gaseous Hf(iPr)(NMe2)3 (name: tris(dimethylamido)(isopropyl)hafnium) was studied in r2SCAN-D4//ωB97X-D3(BJ) (remark: not checked against measurements), where its vertical IP equals 6.85 eV and its adiabatic ionization energy equals 6.61 eV.
Within CCSD(T)//ωB97X-D3(BJ), gaseous GaCl3(SMe2) (name: trichloro(dimethyl sulfide)gallium) (remark: not checked against measurements) is found to have a vertical IP of 10.65 eV, an IE_ad (cation made up of loosely associated fragments) of 9.43 eV, an electron affinity (adiabatic, anion in loosely held pieces) of 1.05 eV and a negative-ion vertical detachment energy (ion made up of loosely held fragments) of 3.47 eV.
Within ωB97M-V//ωB97X-D3(BJ), gaseous GeMe3(dmp) (name: (3-dimethylaminopropyl)trimethylgermane) (remark: not checked against measurements) is found to have a vertical IP of 8.21 eV and an adiabatic ionization potential with rearrangement of the cation of 7.24 eV.
gaseous YCp2H (name: bis(cyclopentadienyl)hydridoyttrium) was studied in B2GP-PLYP-D3(BJ)//ωB97X-D3(BJ) (remark: not checked against measurements), where its vertical IP equals 8.23 eV, its adiabatic ionization potential with rearrangement of the cation equals 7.04 eV, its EA (adiabatic) equals 0.25 eV and its vertical detachment energy of the anion equals 0.36 eV.
gaseous Si(nBu)Cl3 (name: butyltrichlorosilane) was studied in CCSD(T)//ωB97X-D3(BJ) (remark: not checked against measurements), where its vertical IP equals 10.93 eV, its adiabatic ionization energy equals 10.00 eV and its vertical detachment energy of the anion equals 2.45 eV.
Within CCSD(T)//ωB97X-D3(BJ), gaseous Si(NH2)(OMe)3 (name: aminotrimethoxysilane) (remark: not checked against measurements) is found to have a vertical IP of 9.95 eV and an adiabatic ionization energy of 9.05 eV.
Within B2GP-PLYP-D3(BJ)//ωB97X-D3(BJ), gaseous CuCl(PH3) (name: chloro(phosphine)copper) (remark: not checked against measurements; this method's vertical and adiabatic electronic energies are in an impossible order, so at least one is poor) is found to have a vertical IP of 9.36 eV.
gaseous MnCp(CO)(N2) (name: carbonyl(cyclopentadienyl)(dinitrogen)manganese) was studied in ωB97M-V//ωB97X-D3(BJ) (remark: not checked against measurements; a ground state's spin is unsure), where its vertical IP equals 6.63 eV and its adiabatic ionization energy equals 6.04 eV.
Within r2SCAN-D4//ωB97X-D3(BJ), gaseous Cr(CO)4(CNMe) (name: tetracarbonyl(methyl isocyanide)chromium) (remark: the double hybrid and the other functionals disagree; this method's vertical and adiabatic electronic energies are in an impossible order, so at least one is poor) is found to have a vertical IP of 7.54 eV.
Within CCSD(T)//ωB97X-D3(BJ), gaseous TiCl4(NH3) (name: amminetetrachlorotitanium) (remark: not checked against measurements) is found to have a vertical IP of 10.89 eV and an adiabatic ionization energy of 9.92 eV.
Within ωB97M-V//ωB97X-D3(BJ), gaseous WCl5(OSiMe3) (name: pentachloro(trimethylsiloxo)tungsten) (remark: not checked against measurements) is found to have a vertical IP of 10.53 eV.
gaseous S(NEtMe)2 (name: bis(ethylmethylamido)sulfur) was studied in B2GP-PLYP-D3(BJ)//ωB97X-D3(BJ) (remark: not checked against measurements), where its vertical IP equals 8.04 eV and its adiabatic ionization energy equals 7.02 eV.
Within B2GP-PLYP-D3(BJ)//ωB97X-D3(BJ), gaseous Hf(NMe2)3(SMe) (name: tris(dimethylamido)(methanethiolato)hafnium) (remark: not checked against measurements) is found to have a vertical IP of 7.86 eV and an adiabatic ionization energy of 7.20 eV.
gaseous CoFCl(tmeda) (name: chlorofluoro(tetramethylethylenediamine)cobalt) was studied in r2SCAN-D4//ωB97X-D3(BJ) (remark: not checked against measurements), where its vertical IP equals 7.17 eV, its adiabatic ionization energy equals 6.90 eV, its electron affinity (adiabatic, anion in loosely held pieces) equals 0.42 eV and its negative-ion vertical detachment energy (ion made up of loosely held fragments) equals 2.60 eV.
Within PBE0-D3(BJ)//ωB97X-D3(BJ), gaseous SbCl3(NMe3) (name: trichloro(trimethylamine)antimony) (remark: not checked against measurements) is found to have a vertical IP of 8.86 eV, an IE_ad (cation made up of loosely associated fragments) of 7.65 eV, an EA (adiabatic) of 1.57 eV and a vertical detachment energy of the anion of 3.34 eV.
gaseous LaCl2(NiPr2) (name: dichloro(diisopropylamido)lanthanum) was studied in ωB97M-V//ωB97X-D3(BJ) (remark: not checked against measurements), where its vertical IP equals 7.88 eV, its adiabatic ionization energy equals 7.28 eV, its EA_v equals 0.36 eV, its EA (adiabatic) equals 0.79 eV and its vertical detachment energy of the anion equals 0.99 eV.
Within ωB97M-V//ωB97X-D3(BJ), gaseous SbH2(NEt2) (name: (diethylamido)dihydridoantimony) (remark: not checked against measurements) is found to have a vertical IP of 8.02 eV.
gaseous Zr(NMe2)3(SMe) (name: tris(dimethylamido)(methanethiolato)zirconium) was studied in PBE0-D3(BJ)//ωB97X-D3(BJ) (remark: not checked against measurements), where its vertical IP equals 7.38 eV, its adiabatic ionization energy equals 6.93 eV, its EA (adiabatic) equals 0.03 eV and its vertical detachment energy of the anion equals 0.49 eV.
Within B2GP-PLYP-D3(BJ)//ωB97X-D3(BJ), gaseous Y(OEt)3 (name: triethoxoyttrium) (remark: not checked against measurements) is found to have a vertical IP of 9.39 eV, an adiabatic ionization energy of 8.59 eV, an EA_v of 0.23 eV, an EA (adiabatic) of 0.46 eV and a vertical detachment energy of the anion of 0.67 eV.
Within B2GP-PLYP-D3(BJ)//ωB97X-D3(BJ), gaseous CrF5 (name: chromium pentafluoride) (remark: not checked against measurements; this method's vertical and adiabatic electronic energies are in an impossible order, so at least one is poor) is found to have a vertical IP of 11.44 eV.
gaseous Mn(NH2)(CO)3 (name: amidotricarbonylmanganese) was studied in CCSD(T)//ωB97X-D3(BJ) (remark: not checked against measurements), where its vertical IP equals 8.46 eV.
Within CCSD(T)//ωB97X-D3(BJ), gaseous TiCp(OMe) (name: (cyclopentadienyl)(methoxo)titanium) (remark: not checked against measurements) is found to have a vertical IP of 6.09 eV and an adiabatic ionization energy of 5.96 eV.
Within CCSD(T)//ωB97X-D3(BJ), gaseous BMe2(OPh) (name: dimethyl(phenoxy)borane) (remark: not checked against measurements) is found to have a vertical IP of 8.95 eV and an adiabatic ionization energy of 8.46 eV.
gaseous CoCp(C2Me2) (name: (2-butyne)(cyclopentadienyl)cobalt) was studied in PBE0-D3(BJ)//ωB97X-D3(BJ) (remark: not checked against measurements; a ground state's spin is unsure), where its vertical IP equals 7.14 eV, its adiabatic ionization energy equals 6.52 eV, its EA_v equals 0.29 eV and its EA (adiabatic) equals 0.60 eV.